Calculated properties

## amorphous In-Zn oxide (In:Zn = 1:3), O atom (bonded to 2 In and 2 Zn; 3.09 Å from the defect) at an O vacancy with one H 4.1 Å away (charge -1; as H on metal; the missing O was bonded to 1 In and 3 Zn; the metals nearest to the vacant site are In at 1.4 Å, Zn at 1.8 Å, Zn at 2.1 Å, Zn at 2.7 Å and Zn at 3.3 Å)
r²SCAN results
remark: not checked against measurements; a learned potential made the glass; it may ionize in a larger cell; metals trap two of the electrons, and in HSE06 such forms are almost never as stable as charge +1; without the cell's charged background, about 0.2 eV higher per unit of positive charge; with the core hole its sign may differ
initial-state O 1s binding-energy shift (relative to its element's mean in the defect-free film): 0.33 eV
initial-state O 1s binding-energy shift (relative to the same atom without the defect): 0.01 eV

## W substituting for one Ni atom at a depth of 1.4 Å in Al-terminated NiAl(100)
r2SCAN+rVV10 on rescaled rev-vdW-DF2 geometries results
remark: the same calculation in rev-vdW-DF2 missed its lab check on pure metals
segregation energy (from the like site 4.3 Å deep, negative if this site is favored): -0.89 eV

## a-InGaZnO (In:Ga:Zn = 3:1:1), O atom (bonded to 1 In, 1 Ga and 2 Zn; 2.64 Å from the defect) at an O vacancy with one H 3.6 Å away (charge -1; as H on metal; the missing O was bonded to 3 In; the metals nearest to the vacant site are Ga at 1.7 Å, In at 1.7 Å, In at 2.3 Å, In at 3.1 Å and In at 3.1 Å)
HSE06 on r2SCAN geometries results
remark: such values missed their lab check; a learned potential made the glass; it may ionize in a larger cell; metals trap two of the electrons, and in HSE06 such forms are almost never as stable as charge +1
quadrupole coupling C_Q of ¹⁷O: 2.63 MHz

## w-AlN, $\mathrm{Os_{Al}}$ center, M$_{tot}$ = 0 μ_B at q = +1, M$_{tot}$ = 1 μ_B at q = 0
DD-r2SCAN + one-dimensional multiphonon theory with HSE06 coupling results
remark: from an extrapolated curve; other routes probably dominate; such values missed their lab check badly, and real capture can be far faster
direct multiphonon capture cross-section at 300 K (electron capture at charge +1): 1.3e-23 cm²

## vacancy-compensated, anion-doped Pca2₁ Hf$_{0.5}$Zr$_{0.5}$O$_{2}$ with N on 3.12% of anion sites and 1.56% of O sites empty, (111) layer biaxially strained by -2%, one Hf$_{16}$Zr$_{16}$O$_{61}$N$_{2}$ quasirandom cell, no configurational averaging
r2SCAN+rVV10 results
effective coordination number of Hf: 6.7
mean bond length of Hf: 2.120 Å
effective coordination number of Zr: 6.7
mean bond length of Zr: 2.131 Å
effective coordination number of O: 3.4
mean bond length of O: 2.125 Å

## NH$_{3}$* → NH$_{2}$* + H* on Ir(211) at an hfac precoverage of 1.6 nm⁻², 1.82 nm² cell, hfac: hexafluoroacetylacetonate
harmonic transition-state theory on rev-vdW-DF2 results
remark: this method missed its lab check on clean surfaces' barriers; any barrier to entering the layer is left out
log10 of the reaction probability per collision from the gas (300 °C, if the layer doesn't block it): 0.0

## gas-phase conversion of NbCl$_{5}$ to Nb(CH$_{3}$CH$_{2}$O)Cl$_{4}$ via protonolysis by CH$_{3}$CH$_{2}$OH with release of HCl
transition-state theory with Eckart tunneling on r2SCAN-D4//ωB97X-D3(BJ) results
remark: the same calculation in ωB97M-V missed its lab check on rates; overstated, as the saddle lies below the reactants
log10 of the rate constant in cm³ molecule⁻¹ s⁻¹ (100 °C, high-pressure limit): -12.4
log10 of the rate constant in cm³ molecule⁻¹ s⁻¹ (200 °C, high-pressure limit): -12.9
log10 of the rate constant in cm³ molecule⁻¹ s⁻¹ (300 °C, high-pressure limit): -13.1
log10 of the rate constant in cm³ molecule⁻¹ s⁻¹ (400 °C, high-pressure limit): -13.3

## interstitial H near the interface of h-BN on monolayer WSe$_{2}$, depth 0.5 Å in 1L-WSe$_{2}$ (from interface 2), 1 N neighbours at q = +1, 1 B neighbours at q = -1
HSE06+D3(BJ) results
remark: one site in one model; includes a wider rearrangement of the stack; not converged with the cell's size; this method missed its lab check
effective correlation energy U (charge 0): -0.61 eV

## the reaction CH3OH* → CH2OH* + H* on Si-terminated HfSi(210) (axes b < c < a)
optB88-vdW//rev-vdW-DF2 results
remark: the same calculation in rev-vdW-DF2 missed its lab check
activation barrier from the adsorbed reactant: 1.45 eV
energy of the transition state relative to the gas-phase reactant: 0.25 eV

## a-HfO$_{2}$ on a-InGaZn$_{4}$O$_{7}$, O atom (bonded to 3 Hf at 2.02 to 2.38 Å and 1 Zn at 2.04 Å; 1.4 Å from the defect's centre; 3.5 Å into the amorphous HfO2 from the interface) at an O vacancy (charge +2; 3.1 Å into the amorphous HfO2 from the interface) in a stack
HSE06 ΔSCF results
remark: atoms' shifts narrowly missed their lab check; one small model of the interface; includes a wider rearrangement of the stack
core-level O 1s binding-energy shift (relative to the same atom without the defect): 0.92 eV

## SiH$_{3}$N(CH$_{3}$)$_{2}$* → SiH$_{2}$N(CH$_{3}$)$_{2}$* + H*, Co/Si-terminated CoSi(100), 0.6 iPr-dad nm⁻² precoverage, 1.56 nm² cell, iPr-dad: 1,4-diisopropyl-1,4-diazabutadiene
optB88-vdW//rev-vdW-DF2 results
remark: the same calculation in rev-vdW-DF2 missed its lab check on clean surfaces' barriers; the clean surface's cell may differ in width; the top lies below the separated reactants or products
energy of the transition state less that on the clean surface, both relative to the gas: -0.13 eV

## amorphous InGaZnO4 with 6.9 OH per nm², band of the bend of OH bonded to Ga and In (the 2nd highest in wavenumber of 3 such; one mode per cell) at the reacting site before the step O-H* + AlMe3 → O-AlMe2* + CH4, 1.2 nm² cell
PBEsol results
remark: such values missed their lab check in r2SCAN+rVV10; one small patch, and a learned potential made the glass
harmonic wavenumber: 923 cm-1

## CH$_{3}$OH(ads) on CO-precovered Mo(110) with a CO areal density of 12.5 × 10^14 cm⁻², periodic surface cell of 1.12 square nanometres
rev-vdW-DF2 results
net Bader charge on the adsorbate: 0.11 e
work function change on adsorption: -0.28 eV
highest harmonic wavenumber of the adsorbate: 3589 cm-1

## initial complex of SnH(CH$_{3}$)$_{3}$ with AlH$_{3}$ on the gas-phase ligand-exchange pathway to SnH$_{2}$(CH$_{3}$)$_{2}$ + AlH$_{2}$(CH$_{3}$), total electron spin 0
r2SCAN-D4//ωB97X-D3(BJ) results
remark: not checked against measurements
enthalpy at 298 K relative to the separated reactants: -53.5 kJ/mol

## the gas-phase reaction LaCp2Br → LaCp2 + Br
a collision-limit estimate on ωB97M-V//PBE0-D3(BJ) results
remark: not checked against measurements
log10 of an upper bound on the high-pressure rate constant in s⁻¹ (200 °C): -34.8
log10 of an upper bound on the high-pressure rate constant in s⁻¹ (300 °C): -25.8
log10 of an upper bound on the high-pressure rate constant in s⁻¹ (400 °C): -19.4

## cubic In$_{2}$O$_{3}$, $\mathrm{Al_{In}}$-$\mathrm{Mg_{In}}$ pair, charge 0, spin 1/2, on the In site with 6 O at a mean 2.18 Å and the In site with 6 O at a mean 2.19 Å, about C1 symmetry, nucleus: Al with 6 O at 1.92 to 2.02 Å, part of the defect, 1.97 Å from the atom with the most spin
HSE06 results
remark: a lower, rearranged state exists
quadrupole coupling eQVzz/h of ²⁷Al: 4.53 MHz
field-gradient asymmetry η: 0.68
net spin on the atom (in its Voronoi cell): -0.009 electrons
net s spin on the atom (in its PAW sphere): -0.003 electrons
net p spin on the atom (in its PAW sphere): -0.004 electrons
net d spin on the atom (in its PAW sphere): -0.002 electrons

## a-InGaZnO (In:Ga:Zn = 2:1:2), O atom (bonded to 1 In and 2 Zn; 2.99 Å from the defect) at an O vacancy (charge 0; the missing O was bonded to 2 In and 1 Zn; nearest metals In at 1.9 Å, Zn at 2.3 Å, Zn at 2.6 Å, In at 2.7 Å and Zn at 3.2 Å)
LAK on r2SCAN geometries results
remark: such values missed their lab check; a learned potential made the glass; it may ionize in a larger cell
quadrupole coupling C_Q of ¹⁷O: 4.79 MHz

## pristine mixed-dimer-terminated InP(001)-2×4, neutral Cd atom on In's site, 2.77 nm² simulation cell
HSE06-D3(BJ)//r2SCAN+rVV10 results
remark: r2SCAN+rVV10 missed its lab check
segregation energy from the sixth atomic layer to the top atomic layer (negative if favourable): -0.42 eV
segregation energy from the sixth atomic layer to the second atomic layer (a fourfold site next to one cation) (negative if favourable): -0.18 eV
segregation energy from the sixth atomic layer to the second atomic layer (a fourfold site next to two cations) (negative if favourable): -0.34 eV
segregation energy from the sixth atomic layer to the second atomic layer (a threefold site next to one cation) (negative if favourable): -0.57 eV
segregation energy from the sixth atomic layer to the fourth atomic layer (negative if favourable): -0.26 eV

## gaseous TiI3, name: titanium triiodide
binary-encounter-Bethe (BEB) theory on G0W0 levels//ωB97X-D3(BJ) results
remark: not checked against measurements
total electron-impact ionization cross section at 10 eV: 0.0883 Å²
total electron-impact ionization cross section at 12 eV: 2.16 Å²
total electron-impact ionization cross section at 15 eV: 6.33 Å²
total electron-impact ionization cross section at 20 eV: 11.4 Å²
total electron-impact ionization cross section at 30 eV: 17.0 Å²
total electron-impact ionization cross section at 50 eV: 19.9 Å²

## Si impurity replacing Hf at the 180° DW on (010) in the polar o-phase (Pca2_1) of Hf$_{0.5}$Zr$_{0.5}$O$_{2}$, with the tetragonal pattern reversed and the polar layers in register, which is locally Pbca, cations ordered in planes that alternate along c, at +1% biaxial strain across the polar axis, charge 0, defect at (0, 0, 0) of the non-polar parent's cell, one defect per 53 Å² of wall, wall moving with oxygen crossing the cation plane
LDA on r2SCAN+rVV10 geometries results
remark: not checked against measurements; a lower path may be missing
barrier for the wall to step through the defect (easier direction): 0.710 eV
barrier for the wall to step through the defect (harder direction): 1.169 eV
highest overall climb for the wall to pass the defect (easier direction): 1.337 eV
highest overall climb for the wall to pass the defect (harder direction): 1.338 eV

## Zr(NEtMe)4 adsorbed on GaN(0001), with OH on three in four of the top Ga atoms and H2O on the rest, molecularly adsorbed at 0.95 per nm²
r2SCAN+rVV10 results
remark: the slab has an unscreened polarization field; the surface is metastable, as it has a lower form; at best metastable, as a reacted form is lower in r2SCAN+rVV10
deformation energy of the surface: 0.55 eV
deformation energy of the adsorbate: 1.15 eV
interaction energy of the deformed adsorbate and surface: -2.71 eV
nonlocal dispersion term of the adsorption energy: -1.07 eV

## a single Fe adatom on 4H-SiC(0001), with one H on each top Si atom
HSE06+D3(BJ)//r2SCAN+rVV10 results
remark: the same calculation in r2SCAN+rVV10 missed its lab check on metal adatoms
adsorption energy from the free atom (negative if bound): -0.972 eV

## Al_Si near the interface of SiO$_{2}$ with the polar (0001) and (000-1) faces of 4H-SiC, 3.2 Å into 4H-SiC from interface 1 (Si face, (0001), 4H-SiC/SiO$_{2}$), site bonded to 4 C
TASK results
remark: one site in one model; shallow levels aren't counted
stable charge across the gap of 4H-SiC: -1 e

## In-Zn-O in the amorphous phase (In:Zn at. ratio 5:1), O atom (bonded to 3 In; to 4 In without the defect; 2.95 Å from the defect) at an O vacancy holding one H (charge +1; as H on metal; the missing O was bonded to 1 In and 2 Zn; nearest metals Zn at 1.8 Å, Zn at 1.9 Å, In at 2.0 Å, In at 3.2 Å and In at 3.7 Å)
HSE06 on r2SCAN geometries results
remark: such values missed their lab check; a learned potential made the glass; the sign means little, as η is near 1
quadrupole coupling C_Q of ¹⁷O: 3.72 MHz

## clean (100) facet of the cubic polymorph of TaN (distorted structure), O atom (bonded to C and Si, and to Ta of the surface) of intact adsorbed SiMe3(OMe), coverage = 0.65/nm2
r2SCAN on r2SCAN+rVV10 geometries results
remark: the thin slab distorts; the surface is metastable, as it has a lower form; at best metastable, as a reacted form is lower; the hole is probably overscreened in this small cell
Bader charge of O (with the core hole, counting its charge): -0.83 e
adsorbate's gain of Bader electrons with the core hole (which overstates the charge transfer): 0.47

## Ir(acac)(CO) + PH$_{3}$ → IrH(acac)(PH$_{2}$)(CO) (gas-phase oxidative addition), acac: acetylacetonate
PBE0-D3(BJ)//ωB97X-D3(BJ) results
remark: the same calculation in ωB97M-V missed its lab check on transition metals' reaction enthalpies
reaction enthalpy at 298 K: -211.5 kJ/mol

## h-BN (P63/mmc), C on B's site next to Si on B's site, at the measured lattice, charge +1, spin 1/2, about C1 symmetry, nucleus: N with 1 C at 1.34 Å, 1 B at 1.48 Å and 1 Si at 1.74 Å, 1.74 Å from the atom with the most spin
PBEsol on HSE06 geometries results
isotropic ¹⁴N hyperfine coupling a: 23.9 MHz
axial ¹⁴N hyperfine coupling b (A∥ = a + 2b): 2.03 MHz
quadrupole coupling eQVzz/h of ¹⁴N: 2.10 MHz
net spin on the atom (in its Voronoi cell): 0.044 electrons

## otherwise hydrogen-covered silicon (001)-(2×1) surface with SB steps in the rebonded configuration, reaction Br* + H* → HBr(g) (recombinative desorption) at the two atoms of the upper terrace's last dimer (Si-Br and Ge-H), 4.73 nm² simulation cell
RPBE//r2SCAN+rVV10 results
remark: not checked against measurements
reaction energy (to the separated products): 2.10 eV

## hydroxylated monoclinic ZrO2(001), with 7.5 bridging OH per nm², reaction O-H* + SiH3(NiPr2) → O-SiH3* + HNiPr2 (first ligand exchange), 1.07 nm² cell
r2SCAN+rVV10 results
remark: not checked against measurements
reaction energy (from the separated reactants to the separated products, at the best site found): -0.94 eV

## reaction N$_{2}$H$_{4}$* → NH$_{2}$NH* + H* on Ru(0001) precovered with 1.3 DMBD per nm², 1.59 nm² cell, dmbd: 2,3-dimethylbutadiene
optB88-vdW//rev-vdW-DF2 results
remark: the same calculation in rev-vdW-DF2 missed its lab check on clean surfaces' barriers
activation barrier from the adsorbed reactant: 0.97 eV
reverse activation barrier from the separately adsorbed products: 1.51 eV

## polar orthorhombic (Pca21) Hf0.5Zr0.5O2 with Be on 3.12% of the cation sites and compensating vacancies on 1.56% of the O sites, (111) film at -2% biaxial strain, one quasi-random Zr16Hf15BeO63 cell
r2SCAN+rVV10 results
mean polar displacement of the anions from their fluorite sites: 0.261 Å

## β-Si$_{3}$N$_{4}$(0001) covered with NH$_{2}$ (6.0 nm⁻²) and NH (6.0 nm⁻²), band of the symmetric C-H stretch of CH3 bonded to N (mixed with the C-H stretch of CH2 bonded to C and N; one mode per cell) at the reacting site before the step N-Hf(NH2)(NEtMe)2* + NH3 → N-Hf(NH2)2(NEtMe)* + HNEtMe (earlier: Hf(NEtMe)4 binds at N-H and loses NEtMe as HNEtMe, then NH3 replaces the grafted group's NEtMe with NH2, releasing HNEtMe), slab model with a cell area of 1.5 nm²
rev-vdW-DF2 results
remark: not checked against measurements
infrared intensity (per cell, field normal to the surface): 110 km/mol